DFT results

| formula | symmetry | case | theory | quadrupole coupling constant CQ(²⁷Al) [MHz] | ηQ | Voronoi spin population of the atom [electrons] | s-orbital spin population in the atom's PAW sphere [electrons] | local p-channel spin population (PAW-sphere projection) [electrons] | d-orbital spin population in the atom's PAW sphere [electrons] |
|---|---|---|---|---|---|---|---|---|---|
| sapphire (Al2O3) | - | hafnium-magnesium pair (Hf_Al–Mg_Al), charge +1, spin 1/2, about C1 symmetry, nucleus: Al with 6 O at 1.81 to 2.00 Å, 1.84 Å from the atom with the most spin | HSE06 | -3.42 | 0.80 | -0.009 | -0.003 | -0.005 | -0.002 |
| wurtzite AlN | P6_3mc | hafnium-titanium pair (Hf_Al–Ti_Al), charge +1, spin 1/2, about Cs symmetry, nucleus: Al with 4 N at 1.88 to 1.93 Å, 2.99 Å from the atom with the most spin | HSE06 | 4.22 | 0.58 | 0.008 | 0.002 | 0.001 | 0.002 |